| formula | space group | case | theory | E_vac − EF [eV] |
|---|---|---|---|---|
| C36 HfZn2 | P63/mmc | (0001) surface, ending in Hf over Zn | r2SCAN | 3.69 |
| (0001)-oriented V6C2N surface | P-31m, #162 | half a plane of N termination above 3 V | r2SCAN | 4.84 |